Calculations on a Si dangling bond (backed by two Si and one O) near the interface of SiO2 on Si(001) (1.2 Å into the Si from interface 1, total charge 0, reaction: Si-H + NH3 → Si-NH2 + H2) with r²SCAN+rVV10 (remark: one path at one site in one model; not checked against measurements) yield an IS energy vs. isolated neutral passivated site + NH<sub>3</sub>(g) of -0.44 eV, an E(TS) w.r.t. isolated passivated site (q = 0) + gas-phase NH<sub>3</sub> of 0.37 eV and a ΔE of the final state (reference: passivated site alone at q = 0 and free NH<sub>3</sub>) of -0.58 eV.